DFT results

Compound, Space group, Case, Theory, Result
zircon-type holmium(III) arsenate, -, conduction electrons, r2SCAN + spin-orbit coupling, thermopower S with 1e+18 carriers/cm³ at 600 K -483 μV K⁻¹; thermopower S with 1e+19 carriers/cm³ at 600 K -288 μV K⁻¹; thermopower S with 1e+20 carriers/cm³ at 600 K -118 μV K⁻¹
NH4NaPO3F·H2O, Pc, electrons, HSE06 + spin-orbit coupling, thermopower S with 1e+18 carriers/cm³ at 600 K -499 μV K⁻¹; thermopower S with 1e+19 carriers/cm³ at 600 K -304 μV K⁻¹; thermopower S with 1e+20 carriers/cm³ at 600 K -128 μV K⁻¹
zirconium triselenide (ZrSe₃), No. 11, 600 K, r2SCAN+rVV10, median phonon MFP for thermal transport 16 nm; v_median of heat-carrying phonons 2.1 km/s; thermal-conductivity-weighted median phonon lifetime 7.1 ps
CaMnO3, Pnma, -, HSE06, high-frequency dielectric constant ε_∞ 6.94; refr. index 2.63; birefringence 0.026; optical reflectivity at photon energies below E_g 0.202; clamped-ion polarisability 8.17 Å³ per formula unit